DFT results

## Ni2FeLa (R-3m, no. 166)
r²SCAN results
electrons per atom (filled shells, La 5d): 2.3
band centre from the Fermi level (filled shells, La 5d): -2.28 eV
electrons per atom (filled shells, La 4f): 0.2
band centre from the Fermi level (filled shells, La 4f): -1.75 eV
electrons per atom (filled shells, Fe 3d): 6.6
band centre from the Fermi level (filled shells, Fe 3d): -2.93 eV

## Mg4CuZn (I422)
r²SCAN results
electrons per atom (filled shells, Cu 3d): 9.9
band centre from the Fermi level (filled shells, Cu 3d): -3.39 eV
electrons per atom (filled shells, Zn 3d): 10
band centre from the Fermi level (filled shells, Zn 3d): -7.75 eV

## Au2AgPtSc4 (R-3m, no. 166)
r²SCAN results
electrons per atom (filled shells, Au 5d): 9.6
band centre from the Fermi level (filled shells, Au 5d): -5.28 eV

## Bi4Pd3CaBa2 (P-4m2, no. 115)
r²SCAN+rVV10 results
electrons per atom (filled shells, Bi 6p): 3.9
band centre from the Fermi level (filled shells, Bi 6p): -2.40 eV

## BiSnBa4 (I41/amd, no. 141)
r²SCAN results
electrons per atom (filled shells, Bi 6s): 1.8
band centre from the Fermi level (filled shells, Bi 6s): -10.63 eV
electrons per atom (filled shells, Bi 6p): 4.9
band centre from the Fermi level (filled shells, Bi 6p): -2.21 eV

## ordered Hf0.5Zr0.5CoH3 (Amm2, no. 38)
r²SCAN results
electrons per atom (filled shells, Hf 5d): 3.1
band centre from the Fermi level (filled shells, Hf 5d): -4.30 eV
electrons per atom (filled shells, Zr 4d): 3.1
band centre from the Fermi level (filled shells, Zr 4d): -4.00 eV
electrons per atom (filled shells, Co 3d): 7.9
band centre from the Fermi level (filled shells, Co 3d): -2.57 eV

## Al2Ag5La (Immm, no. 71)
r²SCAN results
electrons per atom (filled shells, La 5d): 2.2
band centre from the Fermi level (filled shells, La 5d): -1.97 eV
electrons per atom (filled shells, La 4f): 0.1
band centre from the Fermi level (filled shells, La 4f): -1.55 eV
electrons per atom (filled shells, Ag 4d): 9.8
band centre from the Fermi level (filled shells, Ag 4d): -5.13 eV

## MgRuIrSi (F-43m)
r²SCAN results
electrons per atom (filled shells, Ru 4d): 7.8
band centre from the Fermi level (filled shells, Ru 4d): -2.13 eV
electrons per atom (filled shells, Ir 5d): 8.3
band centre from the Fermi level (filled shells, Ir 5d): -2.98 eV
electrons per atom (filled shells, Si 3p): 2.9
band centre from the Fermi level (filled shells, Si 3p): -4.61 eV

## Zn2GeS4 (I-42m, no. 121)
r²SCAN results
electrons per atom (filled shells, Zn 3d): 10
band centre from the valence band top (filled shells, Zn 3d): -5.99 eV
electrons per atom (filled shells, Ge 4s): 1.2
band centre from the valence band top (filled shells, Ge 4s): -10.06 eV
electrons per atom (filled shells, Ge 4p): 2.2
electrons per atom (filled shells, S 3p): 4.9

## Ni8Co2Ge (C2/m, no. 12)
r²SCAN results
electrons per atom (filled shells, Co 3d): 7.7
band centre from the Fermi level (filled shells, Co 3d): -3.02 eV
electrons per atom (filled shells, Ni 3d): 8.8
band centre from the Fermi level (filled shells, Ni 3d): -2.29 eV
electrons per atom (filled shells, Ge 4s): 1.5
band centre from the Fermi level (filled shells, Ge 4s): -10.11 eV

## PdRhZrHf (F-43m, no. 216)
r²SCAN results
electrons per atom (filled shells, Pd 4d): 9.2
band centre from the Fermi level (filled shells, Pd 4d): -4.09 eV

## HgTl4F4 (I4/m, no. 87)
r²SCAN+rVV10 results
electrons per atom (filled shells, Tl 6s): 1.7
band centre from the valence band top (filled shells, Tl 6s): -3.16 eV
electrons per atom (filled shells, Tl 6p): 0.7
band centre from the valence band top (filled shells, Tl 6p): -3.27 eV
electrons per atom (filled shells, Hg 5d): 10
band centre from the valence band top (filled shells, Hg 5d): -4.93 eV